Computed values

B1 SiC was studied in RPBE (remark: doubtful: it includes the strain energy of another functional's geometry), where its total-energy difference E − E_P3m1 equals 751.6 meV per atom.